Calculated properties

| compound | space group | method | result |
|---|---|---|---|
| Nb2V4W3 | P-3m1 | r2SCAN | 4d-projected local density of states at the Fermi level per eV per niobium atom 0.96; 3d-projected local density of states at the Fermi level per eV per vanadium atom 1.33; 5d-projected local density of states at the Fermi level per eV per tungsten atom 0.61 |
| AlV6Ta | Amm2 | r2SCAN | 5d-projected local density of states at the Fermi level per eV per tantalum atom 0.72; 3d-projected local density of states at the Fermi level per eV per vanadium atom 1.09; 3p-projected local density of states at the Fermi level per eV per aluminum atom 0.28 |
| Zn3Ag | P-6m2 | r2SCAN | 4d-projected local density of states at the Fermi level per eV per silver atom 0.033; 3d-projected local density of states at the Fermi level per eV per zinc atom 0.005 |
| Al3Cu2Ca2 | C2/m | r2SCAN | 3d-projected local density of states at the Fermi level per eV per calcium atom 0.45; 3d-projected local density of states at the Fermi level per eV per copper atom 0.094; 3p-projected local density of states at the Fermi level per eV per aluminum atom 0.40 |
| In16Co3La4 | P4/mmm | r2SCAN | 5d-projected local density of states at the Fermi level per eV per lanthanum atom 0.27; 4f-projected local density of states at the Fermi level per eV per lanthanum atom 0.071; 3d-projected local density of states at the Fermi level per eV per cobalt atom 0.63; 5s-projected local density of states at the Fermi level per eV per indium atom 0.031; 5p-projected local density of states at the Fermi level per eV per indium atom 0.14 |
| Al4Au3Eu2Si2 | Cmmm | r2SCAN | 5d-projected local density of states at the Fermi level per eV per europium atom 0.52; 4f-projected local density of states at the Fermi level per eV per europium atom 0.90; 5d-projected local density of states at the Fermi level per eV per gold atom 0.073; 3p-projected local density of states at the Fermi level per eV per aluminum atom 0.33; 3p-projected local density of states at the Fermi level per eV per silicon atom 0.29 |
| 1T-NiTe2 | P-3m1 | r2SCAN+rVV10 | 3d-projected local density of states at the Fermi level per eV per nickel atom 0.54; 5s-projected local density of states at the Fermi level per eV per tellurium atom 0.026; 5p-projected local density of states at the Fermi level per eV per tellurium atom 0.44 |
| Y2CoRhB2N2 | P-4m2 | r2SCAN | 4d-projected local density of states at the Fermi level per eV per yttrium atom 0.17; 3d-projected local density of states at the Fermi level per eV per cobalt atom 0.71; 4d-projected local density of states at the Fermi level per eV per rhodium atom 0.28; 2p-projected local density of states at the Fermi level per eV per boron atom 0.069; 2p-projected local density of states at the Fermi level per eV per nitrogen atom 0.033 |